First-principles data

cubic lanthanum cobalt antimonide (La3CoSb) (Pm-3m)
functional: r²SCAN
formation energy from the elements: -0.6 eV per atom